Q: What does HSE give for an added Cl atom (bonded to 1 Zr at 2.42 Å and 2 Hf at 2.52 to 2.82 Å; 0.6 Å into the orthorhombic Hf0.5Zr0.5O2 from the interface) at an O vacancy with added Cl (charge 0; spin moment 1 μB; 0.6 Å into the orthorhombic Hf0.5Zr0.5O2 from the interface) in a stack of orthorhombic Hf0.5Zr0.5O2(100) slab supported on non-crystalline SiO2 (remark: one small model of the interface; the alloy is an ordered stand-in)?
A: The ground-state Cl partial charge from intrinsic atomic orbitals is -0.16 e.